Simulation summary

r2SCAN+rVV10 run on OH-terminated a-SiO2, 4.1 OH/nm², etch step (*O)SiF3 + HF(g) + NH3(g) → *OH + NH3(g) + SiF4(g) (HF breaking the last Si-O back bond, with NH3 as the proton's relay; once the site has reacted with 2 HF), site with one Si atom initially bonded to three F (1.57, 1.57, 1.57 Å) and one O (1.59 Å), 1.45 nm² surface cell (remark: this method missed its lab check on barriers; a higher saddle may lie on the way; a lower path may exist; one patch of a glass that a learned potential made; one site of one small amorphous model; the saddle covers only a later part of the step; the saddle may be that of another motion; the surface is metastable, as it has a lower form) finished: activation barrier relative to the initial state = 1.07 eV, overall activation barrier including product desorption (maximum energy increase from any state to a subsequent one) = 1.91 eV
HSE06 hybrid DFT run on N_O-H complex near the a-Al2O3/a-In3GaZn2O8 interface, distance from interface 1 into the amorphous In3GaZn2O8: 2.4 Å (remark: one site in one model; the passivant doesn't stay bonded at the defect) finished: net spin magnetic moment in charge state +1 = 1 Bohr magnetons, maximum Hirshfeld spin moment on a single atom (N), charge state +1 = 0.77 Bohr magnetons
r2SCAN on HSE06 geometries run on indium(III) phosphide (InP), Na_In, charge -1, spin 1/2, about C3v symmetry, nucleus: P with 3 In at 2.55 to 2.56 Å and 1 Na at 2.79 Å, with the most spin finished: spin density integrated over the atom's Voronoi cell = 0.578 electrons
PBEsol with a finer k-mesh on r2SCAN+rVV10 geometries run on a shorted capacitor of wurtzite AlN (0001) between Cr(111) electrodes, 8 cation planes thick, bcc Cr strained to fit the film, abrupt single-domain model (remark: the same calculation in r2SCAN+rVV10 missed its lab check; an electrode reconstructed; includes any change in the interface's bonding) finished: ΔΦ_B for electrons (P away from electrode − P toward electrode) = -0.40 eV
HSE06 hybrid DFT run on C-type scandium(III) oxide, N_O–N_O complex, lowest-energy structure taken separately for each charge (remark: the supercell may bias an open shell's anisotropy; not checked against measurements) finished: biaxial strain coefficient of the defect formation energy ((001) plane, tensile positive), lowest value over all orientations, charge state +2, Fermi energy at the valence-band edge = -147 meV/%, max. slope of formation energy vs. (001) biaxial tensile strain across orientational variants of the defect, q = +2, E_F = VBM = 20 meV/%, rate of change of the formation energy with uniaxial-stress tensile strain along [110], q = +2, Fermi energy at the valence band edge, lowest value over orientations = -56 meV/%, strain coefficient of the formation energy (tension positive) for uniaxial loading along [110] with free lateral relaxation, most positive over orientations, charge +2, Fermi level at E_V = 51 meV/%
HSE06 ΔSCF on r2SCAN+rVV10 geometries run on bare, unpassivated (0001) surface of the α polymorph of Al2O3, surface Al atom (bonded to 3 O, and to C and Co of the adsorbate; 0.5 Å above the adsorbate-free surface's top heavy atom) beside intact adsorbed dicobalt hexacarbonyl tert-butylacetylene, surface coverage 0.73 nm⁻² (remark: its lab check passed, but had no case like this; its calibration, in a metal, may not carry over; a bond of the surface opens) finished: Al 2p3/2 BE (vs. E_vac of the adsorbate-free surface, one-point calibration to experiment) = 79.17 eV
r2SCAN meta-GGA run on Mg diffusion in bulk hcp Ru (remark: this method missed its lab check) finished: energy of Mg in the substitutional position above its ground-state configuration there = 0.00 eV, energy of the Mg_Ru–V_Ru pair relative to the most stable Mg state there = 2.55 eV
DD-r2SCAN run on 2H-tungsten disulphide (space group P63/mmc), Ti_W, μ_tot(q = 0) = 0 μB, μ_tot(q = -1) = 1 μB (remark: such values missed their lab check) finished: lattice relaxation energy in charge state 0, starting from the relaxed structure of charge state -1 = 0.01 eV, mean number of phonons emitted (Huang–Rhys factor) on relaxing in charge state 0 from the charge -1 geometry = 0.38, 1D effective phonon energy ħΩ, charge 0, 0/-1 CCD = 17 meV, lattice relaxation energy in charge state -1, starting from the relaxed structure of charge state 0 = 0.01 eV, mean number of phonons emitted (Huang–Rhys factor) on relaxing in charge state -1 from the charge 0 geometry = 0.37, 1D effective phonon energy ħΩ, charge -1, 0/-1 CCD = 17 meV
LAK on r2SCAN geometries run on amorphous In-Ga mixed oxide with a molar In-to-Ga ratio of 1:1, O atom (bonded to 3 In and 1 Ga; to 2 In and 1 Ga without the defect; 2.46 Å from the defect) at an O vacancy holding one H (charge -1; as H on metal; the missing O was bonded to 3 In and 1 Ga; nearest metals Ga at 1.7 Å, In at 2.0 Å, In at 2.4 Å, In at 2.7 Å and In at 2.9 Å) (remark: such values missed their lab check; a learned potential made the glass; the structure isn't a minimum in HSE06; it may ionize in a larger cell; metals trap two of the electrons, and in HSE06 such forms are almost never as stable as charge +1) finished: oxygen-17 quadrupolar coupling C_Q = 2.69 MHz
ωB97M-V/SMD//B3LYP-D4 run on wet-etch step in which aqueous HF2⁻ breaks the In-O bond of In(OH)2(H2O)-OSn(OH)3 (cluster model of an IGZO- or ITO-type oxide of In, Ga, Zn or Sn), 1 M etchant, 3 more waters treated explicitly, bond from the metal to the incoming group forms first (remark: this method missed its lab check; includes the metal's uptake of water; the metal may hold too few waters; forms with a further bridge, which can be much lower, were left out) finished: electronic energy of TS1 (In–F bond formation and H transfer) relative to the separated reactants = -149.1 kJ mol⁻¹, electronic energy of the second transition state relative to the separated reactants (In-F forms and In-O breaks) = -177.5 kJ/mol, electronic energy of IM2 (uncleaved, with a new non-water group attached to the metal) relative to the sum of the isolated reactant energies = -230.2 kJ mol⁻¹
RPBE//r2SCAN+rVV10 run on amorphous Si2N2O with surface concentrations [NH2] = 1.7 nm⁻², [OH] = 3.4 nm⁻² and [NH] = 3.4 nm⁻², etch step (*NH)(*O)SiF2 + HF(g) + HF(g) → (*NH)SiF3 + *OH + HF(g) (HF breaking the Si-O back bond, with a second HF as the proton's relay; once the site has reacted with 1 HF), at the Si coordinated before reaction to two F (1.58, 1.60 Å), one O (1.62 Å) and one N (1.68 Å), the 1.62 Å bond breaking, 1.18 nm² cell (remark: not checked against measurements; one patch of a glass that a learned potential made; one site of one small amorphous model; the surface is metastable, as it has a lower form) finished: energy of reaction for the most favourable site examined, with reactants and products at infinite separation = -0.83 eV
r2SCAN meta-GGA run on hexagonal tantalum disilicide (TaSi2) (space group P6222), Os_Ta finished: QTAIM atomic charge q(Os) = -1.01 e, magnetic moment on the Os atom = 0 Bohr magnetons, relaxation volume = -5.4 Å^3, shortest Os-Si interatomic distance = 2.57 angstrom, shortest Os-Ta interatomic distance = 3.25 angstrom
r2SCAN on r2SCAN+rVV10 geometries run on GaAs(110), with one OH on each top Ga and one H on each top As, adsorbed product of the step O-H* + InMe3 → O-InMe2* + CH4, coverage 0.74 per nm² (remark: the surface is metastable, as it has a lower form; the product may have lower forms) finished: adsorbate-induced VL shift vs. the surface before adsorption = -0.09 eV
DD-PBE0 on r2SCAN geometries run on interstitial Ti in organosilicate glass (SiCOH) with a CH3/Si ratio of 2/3, energetically preferred site of each cell, arithmetic mean over cells (remark: not checked against measurements; the glass is a bond-switching model; this method may prefer other sites) finished: (0/+) charge transition level above the VBM = 6.47 eV
HSE06 on r2SCAN geometries run on amorphous In-Ga mixed oxide with a molar In-to-Ga ratio of 2:1, O atom (bonded to 4 In at 2.08 to 2.47 Å), undefected host, quenched structure no. 8 (remark: such values missed their lab check; a learned potential made the glass) finished: oxygen-17 quadrupolar coupling C_Q = -1.87 MHz
rev-vdW-DF2 run on pristine Ir(111) slab, band of the antisymmetric Pt-C stretch of CH3 bonded to Pt (2 modes per cell) at the reacting site after the step Pt(MeCp)Me3 → C9H15Pt* + H* (Pt(MeCp)Me3 dissociates at a C-H bond of the ring's methyl), lateral cell size 1.0 nm² (remark: not checked against measurements; the product may have lower forms) finished: out-of-plane IR intensity per cell = 1.5 km/mol